initially bare Mo(110), then modified (added Cl: 3.6 per nm²), recoil ejection of MoCl from the surface, kick along the outward normal to the group MoCl as a whole with ligands that it shared with its neighbours, which has 10 Mo-Mo and 2 Cl-Mo bonds to the surface and whose Mo lies 1.92 Å below the highest atom, 0.84 nm² cell at 0 K by RPBE on r2SCAN geometries (remark: the same calculation in r2SCAN missed its lab check on differences between elements' cohesive energies) → E_removal (neutral MoCl to infinite separation, unrelaxed) 7.74 eV
β-Si3N4(0001) surface with 6.0 OH and 6.0 NH groups per nm², Cl atom (bonded to Al; accepting an H bond from O; one of 3 alike) of intact adsorbed AlCl3, coverage 0.67 per nm² by r2SCAN ΔSCF on r2SCAN+rVV10 geometries (remark: its lab check passed, but had no case like this; the surface is metastable, as it has a lower form; a bond of the surface opens) → Cl 2p3/2 BE (vs. E_vac of the adsorbate-free surface, one-point calibration to experiment) 204.68 eV
t-phase HfO2 (space group P42/nmc) with 9.38 cation% Ga and 9.38 cation% V, stress-free, one quasi-random Hf26Ga3V3O64 cell by hybrid DFT (HSE06) (remark: not checked against measurements; the tetragonal cell is distorted, and is tetragonal only on average) → orientationally averaged ε∞ 4.48
indium zinc oxide (amorphous, 1 In per 3 Zn), O atom (bonded to 4 Zn at 1.91 to 2.03 Å), defect-free, quenched sample 5 by LAK on r2SCAN geometries (remark: such values missed their lab check; a learned potential made the glass) → ¹⁷O quadrupolar coupling constant C_Q 1.00 MHz
aqueous cleavage of the Si-N bond of Si(OPO(OH)2)(OH)2-NHSiH3 (a cluster model of nitride in phosphoric acid) by HF2⁻ with NH4⁺, 3 further explicit waters, etchant at 1 mol/L, its parts already together, associative path by r2SCAN-D4/SMD//B3LYP-D4 (remark: this method missed its lab check) → free energy of the pre-reaction complex with respect to the isolated reactants at 25 °C -17.5 kJ/mol, ΔG‡(TS1) vs. separated reactants (Si–F formation + H transfer, 25 °C) 0.6 kJ/mol, Gibbs free energy change for forming the intermediate adduct from the separated reactants at 25 °C -50.7 kJ/mol, ΔG‡(TS2) with respect to the separated reactants for Si–N bond scission at 25 °C -37.4 kJ/mol, ΔG of the product complex vs. separated reactants (25 °C) -97.3 kJ/mol
amorphous Ga-Zn oxide (Ga:Zn = 5:1), mean spectrum of 8 random O atoms, defect-free, quenched sample 1, 1 eV broadening, energy scale calibrated to ZnO's measured peak by LAK with a full core hole on r2SCAN geometries (remark: not checked against measurements; a learned potential made the glass) → σ_abs at the only O K-edge peak 1.14 Mb
the gas-phase protolysis ScBr3 + CH3CH2OH → Sc(CH3CH2O)Br2 + HBr by collision-limit rate theory on PW6B95-D3(BJ)//ωB97X-D3(BJ) (remark: the same calculation in ωB97M-V missed its lab check on rates; no saddle was found, and the real rate may be far lower; the pair may be trapped as a complex) → log10 of an upper bound on the high-pressure-limit rate coefficient in cm³ molecule⁻¹ s⁻¹ at 100 °C -11.1, log10 of an upper bound on the high-pressure-limit rate coefficient in cm³ molecule⁻¹ s⁻¹ at 200 °C -10.8, log10 of an upper bound on the high-pressure-limit rate coefficient in cm³ molecule⁻¹ s⁻¹ at 300 °C -10.7, log10 of an upper bound on the high-pressure-limit rate coefficient in cm³ molecule⁻¹ s⁻¹ at 400 °C -10.5
p(2×2) asymmetric-dimer reconstruction of clean Ge(100), C atom (in C2H6N; bonded to 3 H and N; one of 2 alike) of the adsorbed product of the step Zr(NMe2)4 → Zr(NMe2)3* + NMe2*, coverage 0.78 per nm² by PBEsol ΔSCF on r2SCAN+rVV10 geometries (remark: not checked against measurements; the product may have lower forms) → C 1s XPS binding-energy shift referenced to the 8-atom mean for C bonded to 3 H and N in gaseous Zr[N(CH3)2]4 -0.93 eV
α-cristobalite SiO2(101) with 4.9 single silanols per nm², reaction O-AlMe(OiPr)* + OH → O-AlMe(OCMe2)* + H2O (hydrogen abstraction by a radical; following O-H* + AlMe2(OiPr) → O-AlMe(OiPr)* + CH4; the grafted Al is bonded to one O and one OH of the surface), 1.63 nm² cell by RPBE//r2SCAN+rVV10 (remark: not checked against measurements; no saddle was found) → maximum rise in energy from any state to a later one on the full reaction and desorption profile 0.36 eV
CH3O adsorbed on CO-precovered Ru(10-15) with 8.9 CO per nm², 1.35 nm² cell by rev-vdW-DF2 (remark: the layer rearranges into a higher form than its reference, and a lower one may exist; the search may have missed a lower arrangement of the layer) → shortest adsorbate-to-substrate O–Ru bond distance 2.02 Å, r(C–H) within the adsorbate 1.10 Å, r(C–O) within the adsorbate 1.44 Å
RP Ca5Hf4O13, stress-free, space group Cmc21, the ideal Ruddlesden-Popper cell's axes a ≤ b by PBEsol on r2SCAN+rVV10 geometries (remark: not checked against measurements) → avg. Ca Born effective charge (BEC, aa component) 2.40 e, mean calcium dynamical effective charge along the b axis 2.40 e, average Born effective charge of Ca along the c axis 2.44 e, avg. Hf Born effective charge (BEC, aa component) 5.59 e, mean hafnium dynamical effective charge along the b axis 5.59 e, average Born effective charge of Hf along the c axis 5.31 e
Mo3Si in Pm-3n, Cr3Si-type structure, in shear on (001) along [010], other stresses relaxed by DFT (r2SCAN) → Mo-Si bond length (most elongated bond of this type) under a shear strain of 0% 2.731 Å, Mo-Si bond length (most elongated bond of this type) under a shear strain of 1.4% 2.747 Å, Mo-Si bond length (most elongated bond of this type) under a shear strain of 3.5% 2.774 Å, Mo-Si bond length (most elongated bond of this type) under a shear strain of 7% 2.823 Å, Mo-Si bond length (most elongated bond of this type) under a shear strain of 10.5% 2.874 Å, Mo-Si bond length (most elongated bond of this type) under a shear strain of 14% 2.932 Å
CCHCHCHC adsorbate on the CoAl(110) slab with mixed Al–Co termination and a pre-existing Al adlayer of 13.2 atoms/nm², 0.91 nm² cell by optB88-vdW//rev-vdW-DF2 (remark: the same calculation in rev-vdW-DF2 missed its lab check on clean surfaces) → ΔEf [CH4(g)/H2(g) reference] 5.71 eV, shift in adsorption energy vs. the clean surface (positive if weaker) 0.97 eV
Ir(CH2CHCH2)3* → Ir(CH2CHCH2)2* + CH2CHCH2* on Ir(111) with 3.1 CH2CHCH2/nm² preadsorbed, 1.61 nm² cell by harmonic transition-state theory on RPBE//rev-vdW-DF2 (remark: may be too fast, as any rise to the separated fragments isn't counted; the reactant is unbound in this method, so this means little) → 200 °C forward rate constant, log10(k/s⁻¹) 9.6, 300 °C forward rate constant, log10(k/s⁻¹) 10.3, 400 °C forward rate constant, log10(k/s⁻¹) 10.8
the aqueous cleavage of the Si-N bond of Si(NH2)3-NH2 (a cluster model of silicon nitride) by water, 4 further explicit waters, in pure water, associative path by LC-ωPBE-D3(BJ)/SMD//B3LYP-D4 (remark: this method missed its lab check; ωB97M-V's Si-N barriers are far below those from measured etch rates) → maximum Gibbs energy rise from the reactants or any minimum to a later transition state at 25 °C 73.6 kJ/mol, decadic logarithm of the Eyring–Polanyi rate per bond in s⁻¹ at 25 °C in neat water -0.1
hydroxylated α-Al2O3(0001), with 15.3 bridging OH per nm², Cl atom (in Cl2Si; bonded to Si; accepting an H bond from O; Cl-Si 2.19 Å) of the adsorbed product of the step O-H* + O-SiCl3* → (O)2SiCl2* + HCl (earlier: SiCl4 binds at O-H and loses Cl as HCl), coverage 0.73 per nm² by r2SCAN ΔSCF on r2SCAN+rVV10 geometries (remark: its lab check passed, but had no case like this; the product may have lower forms) → Cl 2p3/2 BE (vs. E_vac of the adsorbate-free surface, one-point calibration to experiment) 203.40 eV